{"compound": "Rb₂Li₂PbO₄", "space_group": "C2/m", "method": "r2SCAN", "shortest distance between two atoms [Å]": 1.933}